crystal & system & functional & remark & result \\
\hline
SiO$_2$ on a Si(001) substrate & Si dangling bond (backed by three Si, a model of the Pb1 centre) with added NH2 near the interface, 0.7 Å into the Si from interface 2 & HISS & one site in one model; the site was built around H, so may be tight; a lower structure may be missing; not checked against measurements & passivation reaction energy (negative if exothermic) exchanging atoms with N2 molecules and H2 molecules (Fermi level at mid-gap of Si) -2.43 eV; passivation reaction energy (negative if exothermic) from NH3, releasing 1/2 H2 (Fermi level at mid-gap of Si) -1.20 eV \\
V_O+NH near the interface of amorphous HfO$_2$ on amorphous In$_2$O$_3$ & 1.0 Å into the amorphous HfO2 from interface 1 & r2SCAN meta-GGA & one site in one model; a lower structure may be missing; the passivant doesn't stay bonded at the defect; its depth differs with its charge; not checked against measurements & passivation reaction energy (negative if exothermic) exchanging atoms with N2 molecules and H2 molecules (Fermi level at mid-gap of amorphous In2O3) 0.77 eV; passivation reaction energy (negative if exothermic) from NH3, releasing H2 (Fermi level at mid-gap of amorphous In2O3) 1.76 eV \\
near-interface O vacancy with incorporated NH in model 2 of the a-SiO$_2$/a-InGaZnO$_4$ stack & 2.3 Å into the amorphous InGaZnO4 from interface 1 & r2SCAN meta-GGA & one site in one model; the defect moves or rebonds away from this site; an unsure charge correction; a lower structure may be missing; not checked against measurements & passivation reaction energy (negative if exothermic) exchanging atoms with N2 molecules and H2 molecules (Fermi level at mid-gap of amorphous InGaZnO4) 1.36 eV; passivation reaction energy (negative if exothermic) from NH3, releasing H2 (Fermi level at mid-gap of amorphous InGaZnO4) 2.35 eV \\
V_O+NH near the interface of amorphous Al$_2$O$_3$ on amorphous InGaZnO$_4$ & 2.0 Å into the amorphous Al2O3 from interface 1 & r2SCAN meta-GGA & one site in one model; a lower structure may be missing; not checked against measurements & passivation reaction energy (negative if exothermic) exchanging atoms with N2 molecules and H2 molecules (Fermi level at mid-gap of amorphous InGaZnO4) 0.59 eV; passivation reaction energy (negative if exothermic) from NH3, releasing H2 (Fermi level at mid-gap of amorphous InGaZnO4) 1.58 eV \\